Crystal  Symmetry  Case  Functional  Remark  Result  expt.
epsilon-Fe3Ge(0001) surface  -  thickness t = 8.3 Å  PET-OMat-S (machine-learned potential)  -  specific surface energy 1.57 J m-2  -
ScAlPb4Nb2O12  Amm2  -  GGA-PBE  -  density 7.933 g cm⁻³; mean NN distance 2.043 Å; unit cell dimension a 8.093 Å; lattice parameter b 7.971 Å; c-axis lattice parameter 8.297 Å; mean bond length at the Sc site for 5-fold coordination 2.089 Å  -
In  I-43m  Pb at a substitutional site (site 1 of 4), 1 of 29 replaced  DFT-LDA  -  average DOS within approximately ±0.4 eV of the Fermi level 0.450 states/eV per atom  -
H5As3O10  P-1  -  HSE06@PBE  -  calculated smallest valence-to-conduction band gap at the same k-point 5.106 eV  -
MnGa2Se4  I-42m  -  GGA-PBE  -  unit cell dimension a 5.532 Å; c-axis lattice parameter 11.67 Å  -
CdGeP2  R3m  -  GGA-PBEsol  -  average DOS within approximately ±0.2 eV of the Fermi level 0.260 states/eV per atom  -
Al2AsSb  P3m1  (11-20) surface, 6.3 Å film  HSE06@PBE  -  electron affinity (EA) 4.30 eV  -
TaSbNbAsO10  Amm2  -  DFT-LDA  -  heat of formation -2.12 eV/atom  -
Ge3Si3N8  R3  neutral vacancy on the Ge sublattice, 28-atom supercell, elemental reference states  GGA-PBE  -  defect formation enthalpy ΔHf 7.76 eV  -
wurtzite BN(10-10) surface  -  thickness t = 8.8 Å  r²SCAN  -  calculated band-gap energy 4.29 eV  bulk BN (h-BN, P63/mmc): band gap = 5.9 eV (approximate)
Hf4CN2  I-4m2  neutral N vacancy (site 1 of 2), 35-atom cell, from the pure elements  r2SCAN+rVV10  doubtful: it includes the strain energy of another functional's geometry  defect formation enthalpy ΔHf 3.62 eV  -
beta-GaAlO3(001) surface  C2/m  thickness t = 11.2 Å  GGA-PBE  -  mean NN distance 1.837 Å; slab thickness between the outermost nuclei 9.931 Å; minimum nearest-neighbour distance 1.780 Å  -